{"compound": "substrate-free TiO₂ film (tetragonal rutile, P42/mnm) with (110) orientation and 6 layers of cations", "system": "2×1 cell, bare, doped with 1 Sr for Ti and 1 O vacancy per 38 Å² cell, dopants in the second cation layer", "method": "one-shot HSE06 on r2SCAN+rVV10 orbitals and geometries", "remark": "the same calculation in r2SCAN+rVV10 missed its lab check", "segregation energy from the film's middle (negative if favorable) [eV per Sr]": -0.308}